First-principles data

* Zr3C2N in P-3m1: MACE-MPA-0 (machine-learned potential) formation enthalpy -1.21 eV/atom
* CoCu2I4 in I-42m: r²SCAN formation enthalpy -0.39 eV/atom